Calculated properties

TiSnS4 in C2/m, free-standing 2D crystal, 1 layer; DFT-PBE (remark: doubtful); workfunction: 6.3 eV